Rh2SbO6 (space group P42/mnm) by r2SCAN meta-GGA => states at the Fermi level 0.21 per eV per atom